DFT results

MoO3 on InSe; r2SCAN+rVV10 (remark: unreliable, as it has next to no gap); areal binding energy 8.91 meV/Å²; separation between the two sheets 3.00 Å; dipole-induced potential step at the interface 0.683 eV
GaGeTe/SbI$_{3}$ van der Waals heterostructure; r2SCAN+rVV10; areal binding energy 10.7 meV/Å²; separation between the two sheets 3.84 Å; dipole-induced potential step at the interface -0.0104 eV
PtSSe on PdS2; r2SCAN+rVV10; areal binding energy 15.9 meV/Å²; separation between the two sheets 3.27 Å; dipole-induced potential step at the interface 0.0535 eV
BiOBr on WSi2N4; r2SCAN+rVV10; areal binding energy 15.8 meV/Å²; separation between the two sheets 3.39 Å; dipole-induced potential step at the interface 0.0268 eV
HfS$_{2}$/WSSe van der Waals heterostructure; r2SCAN+rVV10; areal binding energy 15.9 meV/Å²; separation between the two sheets 3.45 Å; dipole-induced potential step at the interface 0.0765 eV
MoS2 on MoTeSe; r2SCAN+rVV10; areal binding energy 17.6 meV/Å²; separation between the two sheets 3.42 Å; dipole-induced potential step at the interface 0.0188 eV
PtSTe on MoSTe; r2SCAN+rVV10; areal binding energy 16.2 meV/Å²; separation between the two sheets 3.90 Å; dipole-induced potential step at the interface 0.120 eV
MoTe$_{2}$/phosphorene van der Waals heterostructure; r2SCAN+rVV10; areal binding energy 18.9 meV/Å²; separation between the two sheets 3.64 Å; dipole-induced potential step at the interface -0.124 eV
ZrSeS/PtSSe van der Waals heterostructure; r2SCAN+rVV10; areal binding energy 14.2 meV/Å²; separation between the two sheets 3.38 Å; dipole-induced potential step at the interface 0.0574 eV
HfS$_{3}$/MoTeSe van der Waals heterostructure; r2SCAN+rVV10; areal binding energy 17.5 meV/Å²; separation between the two sheets 3.43 Å; dipole-induced potential step at the interface -0.0371 eV
InSe/PbI$_{2}$ van der Waals heterostructure; r2SCAN+rVV10; areal binding energy 9.50 meV/Å²; separation between the two sheets 3.64 Å; dipole-induced potential step at the interface 0.0618 eV
WTeS on WSe2; r2SCAN+rVV10; areal binding energy 17.7 meV/Å²; separation between the two sheets 3.45 Å; dipole-induced potential step at the interface 0.0625 eV
HfSe$_{2}$/ZrSeS van der Waals heterostructure; r2SCAN+rVV10; areal binding energy 13.6 meV/Å²; separation between the two sheets 3.37 Å; dipole-induced potential step at the interface -0.0246 eV
ZrSeS/MoTe$_{2}$ van der Waals heterostructure; r2SCAN+rVV10; areal binding energy 15.7 meV/Å²; separation between the two sheets 3.54 Å; dipole-induced potential step at the interface 0.198 eV
HfSSe/WSSe van der Waals heterostructure; r2SCAN+rVV10; areal binding energy 15.9 meV/Å²; separation between the two sheets 3.52 Å; dipole-induced potential step at the interface 0.0732 eV
SnS/arsenene van der Waals heterostructure; r2SCAN+rVV10; areal binding energy 17.7 meV/Å²; separation between the two sheets 3.37 Å; dipole-induced potential step at the interface -0.0574 eV
PtTeSe/WS$_{2}$ van der Waals heterostructure; r2SCAN+rVV10; areal binding energy 16.0 meV/Å²; separation between the two sheets 3.40 Å; dipole-induced potential step at the interface 0.0552 eV
PtTeSe/PtS$_{2}$ van der Waals heterostructure; r2SCAN+rVV10; areal binding energy 15.1 meV/Å²; separation between the two sheets 3.35 Å; dipole-induced potential step at the interface 0.0293 eV
PtO2 on HfNBr; r2SCAN+rVV10; areal binding energy 15.6 meV/Å²; separation between the two sheets 3.06 Å; dipole-induced potential step at the interface 0.0776 eV
WTe$_{2}$/MoSSe van der Waals heterostructure; r2SCAN+rVV10; areal binding energy 17.5 meV/Å²; separation between the two sheets 3.74 Å; dipole-induced potential step at the interface -0.0363 eV
SiH/HfSe$_{2}$ van der Waals heterostructure; r2SCAN+rVV10; areal binding energy 8.68 meV/Å²; separation between the two sheets 2.73 Å; dipole-induced potential step at the interface -0.0264 eV
ZrSSe on PtS2; r2SCAN+rVV10; areal binding energy 14.4 meV/Å²; separation between the two sheets 3.39 Å; dipole-induced potential step at the interface 0.0208 eV
In2Se3-oct on InSe; r2SCAN+rVV10; areal binding energy 12.0 meV/Å²; separation between the two sheets 3.52 Å; dipole-induced potential step at the interface 0.123 eV
MoSSe/ZrSe$_{2}$ van der Waals heterostructure; r2SCAN+rVV10; areal binding energy 15.8 meV/Å²; separation between the two sheets 3.45 Å; dipole-induced potential step at the interface -0.0918 eV